Computed values

ZrPbS2 (P6_3/mmc) (treated as non-magnetic) was studied in DFT (r2SCAN), where its average volume per atom equals 23.7 Å³/atom. Bi6Cd4Mg5 (C2/m) was studied in DFT (r2SCAN), where its average volume per atom equals 29.9 Å³/atom. rubidium hexafluoroantimonate (RbSbF6) (Cmcm) was studied in DFT (PBE), where its average volume per atom equals 30.7 Å³/atom. Within r2SCAN+rVV10, TcAgCs2Cl6 (Fm-3m) is found to have an average volume per atom of 26.6 Å³/atom. CrLaN3 (C2/c) was studied in DFT (r2SCAN), where its average volume per atom equals 14.8 Å³/atom. SrAuGe (Imm2) was studied in DFT (PBE), where its average volume per atom equals 24.0 Å³/atom. Within DFT (r2SCAN), Na3Nb3O6(BO3)2 (Pc) is found to have an average volume per atom of 11.8 Å³/atom. KMoF4 (P4/mbm) was studied in DFT (PBE), where its average volume per atom equals 17.5 Å³/atom.